{"formula": "NiF4", "sg": "P-1", "case": "O substituting for F (3-fold site), 1 in 28", "xc": "DFT-HSE06", "theoretical E_LUMO − E_HOMO [eV]": 2.879, "total magnetization of the cell [μB]": 15, "largest atomic spin magnetic moment [μB]": 1.839}
{"formula": "Pt7Cu", "sg": "Fm-3m", "case": "In substituting for Cu, 1 in 4", "xc": "r2SCAN+SOC", "electronic density of states near the Fermi level (within about 0.4 eV) [states/eV per atom]": 1.020}
{"formula": "Mn2AlO6 (10-10) surface", "sg": "P-31m, no. 162", "case": "12.2 Å film", "xc": "DFT-HSE06", "remark": "doubtful", "theoretical electronic band gap [eV]": 0.42}
{"formula": "Mg6In2Ga", "sg": "P-62m", "xc": "HSEsol+SOC", "theoretical electronic band gap [eV]": 0.00}
{"formula": "Ti8SnGeN4O2", "sg": "Imm2", "xc": "MACE-MPA-0 (machine-learned potential)", "shear modulus (VRH average) [GPa]": 93.94, "VRH Young's modulus [GPa]": 236.3, "largest normal-mode wavenumber at the simulation cell's Brillouin-zone center [cm^-1]": 538.5, "enthalpy of mixing ΔH_mix from the P-6m2 end members Ti4SnN2O and Ti4GeN2O [meV atom⁻¹]": 5.770, "Poisson's ratio νH in the Hill approximation": 0.258, "vL (polycrystal) [km s⁻¹]": 6.955}
{"formula": "ZrTiAs", "case": "(100) slab, about 8 Å thick, with Ta for the outermost Ti", "xc": "DFT-r2SCAN", "electron work function [eV]": 3.88}
{"formula": "ordered Zr0.5Ti0.5NiGe (11-20) surface", "sg": "R3m, no. 160", "case": "4.0 Å film", "xc": "DFT-PBEsol", "surface energy σ [J/m2]": 2.17}
{"formula": "RuNiCu8Al2", "sg": "P3m1, no. 156", "case": "Au(Ni), 1 in 4", "xc": "DFT-PBEsol", "electronic density of states near the Fermi level (within about 0.4 eV) [states/eV per atom]": 0.530}